Simulation summary

SevenNet-l3i5 (machine-learned potential) predicts that MgSnO2 (P4/nmm) has a formation energy of -1.8 eV per atom.